First-principles data

Task: estimate the PBEsol ΔSCF on r2SCAN+rVV10 geometries result for a surface N atom (bonded to 3 Si, and to Ta of the adsorbate; level with the adsorbate-free surface's top heavy atom) beside intact adsorbed Ta(NtBu)(NEt2)3 on adsorbate-free β-Si3N4(0001) (adsorption density 0.67 nm⁻²) (remark: its lab check passed, but had no case like this; the surface is metastable, as it has a lower form).
Answer: binding energy Eb of the nitrogen 1s level with respect to the vacuum level of the surface without adsorbates (calibrated to one measured line) 403.49 eV and N 1s CLS relative to the substrate component 0.67 eV

Task: estimate the PBEsol result for H transport along the coincidence interface of Ir(111) with α-Al2O3(0001), Al-terminated (near-coincidence 3:1 cell, rotated through 30°, Al2O3 layer under -1.1% and -1.1% in-plane strain) (remark: the same calculation in r2SCAN missed its lab check; an idealized interface; the cell's two interfaces act on each other across the thin layer).
Answer: Em of interstitial H along [-101] 0.22 eV and Em of interstitial H along [1-21] 0.22 eV